Simulation summary

distorted, bare (100) slab of cubic TaN, Sn atom (in C6H18N3Sn; bonded to 3 N, and to Ta of the surface) of reacted Sn(NMe2)4 (split into C6H18N3Sn (on Ta) and C2H6N (on Ta)), adsorbed at a surface density of 0.65 × 10¹⁴ per cm² / r2SCAN+rVV10 (remark: the thin slab distorts; the surface is metastable, as it has a lower form; other products may be lower) / shortest bond length Sn-N 2.05 Å / longest bond length Sn-N 2.28 Å / bond length Sn-Ta (to the surface) 2.82 Å / height above the adsorbate-free surface's top heavy atom 1.9 Å